Calculated properties

Crystal, Space group, Case, Theory, Result
Li4SbS2Br3, "P21/m, #11", compare: mixture, DFT (PBEsol), volume in PBEsol 20.12 Å³ per atom; formation energy in PBEsol -1.202 eV per atom
ZnCs4SbCl3, "P4/nmm, #129", -, r2SCAN+rVV10, formation energy -1.68 eV/atom
OsCrLaO6, "P-31c, #163", -, r2SCAN+rVV10, volume 12.9 Å³/atom
VRbF3, "Pm-3m, #221", -, HSE06 hybrid DFT, formation energy -3.13 eV/atom